Computed values

crystal & space group & case & theory & remark & result \\
\hline
InP & F4̄3m, No. 216 & ordered alloy with B on 1 of 8 In sites, neutral In₇BP₈ supercell, space group F4̄3m, (111)[112̄] shear, all other stress components relaxed & r2SCAN & - & strain normal to the plane (at 1.4% shear strain) 0.0 %; strain normal to the plane (at 3.5% shear strain) 0.0 %; strain normal to the plane (at 7% shear strain) 0.0 %; strain normal to the plane (at 10.5% shear strain) 0.0 %; strain normal to the plane (at 14% shear strain) 0.0 %; strain normal to the plane (at 17.5% shear strain) -0.1 % \\
a-ZrO₂ on a-SiO₂ & - & Si atom (bonded to 1 H at 1.44 Å and 3 O at 1.60 to 1.64 Å; bonded to the added H; 3.0 Å into the amorphous SiO2 from the interface) at interstitial H (charge -1; 2.5 Å into the amorphous SiO2 from the interface) in a stack & HSE06 ΔSCF & atoms' shifts narrowly missed their lab check; one small model of the interface; the frozen core made Si's shifts 12% too large in test molecules; not converged with the cell's size & core-level Si 2p binding-energy shift (relative to the same atom without the defect) -0.92 eV \\
ScAl & Pm3̄m, No. 221 & randomly placed Sc atoms on Al sites, 12% of Al sites or 6.1 defects per 100 total sites, initial magnetic moments parallel, no phonons, isotropic average & r²SCAN + Kubo-Greenwood on PBEsol geometries & this functional tends to overestimate metals' moments; relaxed without spin & residual resistivity of one spin channel alone (spin parallel to the starting moments) 300 μΩ cm; residual resistivity of one spin channel alone (spin antiparallel to the starting moments) 220 μΩ cm \\
RuAl & Pm-3m & antisite disorder, long-range order parameter 0.00, where 1 is ordered and 0 random, begun with parallel moments & PBEsol & a cell changed shape, which a film might not allow; it may no longer have this structure; relaxed without spin & shortest distance from Al to the nearest Al 2.47 Å; shortest distance from Al to the nearest Ru 2.38 Å; shortest distance from Ru to the nearest Ru 2.48 Å \\
reactant complex of the gas-phase silylation MoO2(acac)2 + SiHCl3 → MoO2(SiCl3)(acac) + Hacac & - & singlet; Hacac: acetylacetone (enol), acac: acetylacetonate & ωB97X-D3(BJ) & - & H-O distance (bond that the reaction forms) 2.61 Å; H-O Mayer bond order (bond that the reaction forms) 0.00 \\
wurtzite AlN & - & complex formed by Si substituting for Al and S substituting for N (Si_Al–S_N), charge +1, spin 1/2, about Cs symmetry, nucleus: Al with 4 N at 1.88 to 1.94 Å, 2.65 Å from the atom with the most spin, mean of 2 alike & HSE06 & - & quadrupole coupling eQVzz/h of ²⁷Al 3.53 MHz; field-gradient asymmetry η 0.53; net spin on the atom (in its Voronoi cell) 0.077 electrons; net s spin on the atom (in its PAW sphere) -0.001 electrons; net p spin on the atom (in its PAW sphere) 0.007 electrons; net d spin on the atom (in its PAW sphere) 0.012 electrons \\
rutile MgF₂ & P4₂/mnm, No. 136 & vanadium substituting for Mg & DD-RSH-CAM & less sure for a partly filled d or f shell; the host's gap may be too wide; this method missed its lab check & transition level above valence band (+2/+1) 4.23 eV; transition level below conduction band (+2/+1) 9.99 eV; transition level above valence band (+1/0) 8.04 eV; transition level below conduction band (+1/0) 6.17 eV \\
HfZrO4 & Pc & N on O's site next to Ti on Hf's site, polar orthorhombic phase, Hf and Zr in alternate (001) planes, charge +3, on the O site with 2 Hf at 2.04 to 2.13 Å and 1 Zr at 2.17 Å, atom: O with 1 N at 1.45 Å, 1 Ti at 1.99 Å, 1 Zr at 2.42 Å and 1 Hf at 2.77 Å, 1.5 Å from the defect & HSE06 ΔSCF on r²SCAN geometries & such values missed their lab check & core-level O 1s binding-energy shift (relative to the same site in the perfect crystal) 2.94 eV; core-level O 1s binding-energy shift (relative to the mean over O's sites in the perfect crystal) 2.70 eV \\